Simulation summary

At the r2SCAN level, Pd2Ag2Ca3Sr (space group P-4m2, no. 115) shows a volume of 24.3 Å³/atom.

According to PBEsol, WTi2 (space group P21/m, no. 11) has a volume of 16.1 Å³/atom.

At the SG4 level, SnZnTi6 (space group P4/mmm, no. 123) shows a volume of 16.5 Å³/atom.

According to HSE06, SnCdK2S4 (space group I-42m, no. 121) has a volume of 26.2 Å³/atom.

According to PET-OMat-S (machine-learned potential), AlFe3 (space group Immm, no. 71) has a volume of 11.7 Å³/atom.

According to PBEsol, Pt3RhRu4 (space group P4mm, no. 99) has a volume of 14.0 Å³/atom.

At the HSE06 level, In6AlGa3P2As8 (space group C2) shows a volume of 25.6 Å³/atom.

At the EAM (force field) level, Co2Ag (space group P-3m1) shows a volume of 13.3 Å³/atom.